DFT results

Compound  Symmetry  Theory  Bulk modulus K [GPa]
intermetallic ZnAl3  C2/m, monoclinic  DFT-HSE06  80